* CdHgOSe (Pca2$_1$), Cu$_{Hg}$ defect, 1-in-8 replacement: optB88-vdW (remark: doubtful: it includes the strain energy of another functional's geometry) energy of substitution 0.91 eV
* YCuPbS$_3$ (Pnma), Bi$_{Pb}$ defect, 1-in-8 replacement: SOGGA (remark: doubtful: it includes the strain energy of another functional's geometry) energy of substitution 1.51 eV